## tetragonal CoRuLaB2 (I-4m2), neutral La on the Co site (La_Co), calculated in a cell of 25 atoms
DFT (r2SCAN) results
electronic density of states near the Fermi level (within about 0.4 eV): 0.422 states/eV per atom

## Sc2Mn2CSi2 (I4/mmm), neutral Sc interstitial, 35-atom cell
DFT-PBEsol results
electronic density of states near the Fermi level (within about 0.4 eV): 0.768 states/eV per atom
DOS spin polarization near E_F: -1.58 %
largest atomic spin magnetic moment: 0.414 μ_B